Compound, Space group, Method, Lowest Γ-point phonon frequency excluding acoustic modes (imaginary reported as negative) [cm-1]
Cu3 Ir1 Ta4, "Pmmm, no. 47", DFT-PBEsol, 81.71
AsGa3N4, Pmm2, DFT-PBEsol, -119.2